Calculated properties

Fm-3m LaSe(100) on I23 Bi12SiO20(100) by r2SCAN+rVV10 with HSE06 band edges (remark: this method failed a lab check: a barrier's change between two metals on one substrate) => barrier height ΦBp 3.13 eV
a-HfSiO4/trinickel aluminide interface by r2SCAN with HSE06 band edges (remark: a learned potential made the glass; doubtful) => barrier height ΦBp 4.362 eV
a-HfO2/largely disordered Zn3Hf interface, interfacial oxygen 2 nm⁻² by r2SCAN with HSE06 band edges (remark: a learned potential made the glass; doubtful) => barrier height ΦBp 4.197 eV
a-Al2O3/ruthenium interface by r2SCAN with HSE06 band edges (remark: a learned potential made the glass; doubtful) => barrier height ΦBp 3.824 eV
a-ZrO2/crystalline MoAlN2 interface by r2SCAN with HSE06 band edges (remark: a learned potential made the glass; doubtful) => barrier height ΦBp 4.257 eV
a-HfO2/Ca3Co interface by r2SCAN with HSE06 band edges (remark: a learned potential made the glass; doubtful) => barrier height ΦBp 4.567 eV
gallium nitride/a-Al0.9In0.1O1.5 interface by r2SCAN with hybrid band edges (remark: a learned potential made the glass) => hole tunneling barrier 1.543 eV
a-Al2O3/Co3Mo interface by r2SCAN with HSE06 band edges (remark: a learned potential made the glass; doubtful) => barrier height ΦBp 3.952 eV